Computed values

Q: What does DD-PBE0 on HSE06 geometries give for an oxygen dopant on an arsenic site adjacent to a sulfur dopant on an arsenic site in cubic GaAs (charge +1, spin 1/2, about Cs symmetry, nucleus: As with 4 Ga at 2.45 to 2.46 Å, 6.23 Å from the atom with the most spin, mean of 2 alike) (remark: this charge is never the stable one; the isotropic part lacks core polarization)?
A: The isotropic hyperfine coupling to arsenic-75 is 39.3 MHz and the ⁷⁵As dipolar hyperfine coupling A_dip (A∥ = A_iso + 2A_dip) is 6.25 MHz.